Simulation summary

crystal  space group  theory  result
triclinic C9H6FNO3Te  P-1, No. 2  r2SCAN+D3(BJ)-ATM  V/N 10.9 Å³/atom
tetragonal Sn2Mn2Ba  I4/mmm, No. 139  HSE06 hybrid DFT  magnetic moment 0.00 μ_B/atom